DFT results

Q: What does r2SCAN give for Si(001) + 2 B + 4 H (structure 787728)?
A: The total energy change from the initial state is -4.66 eV.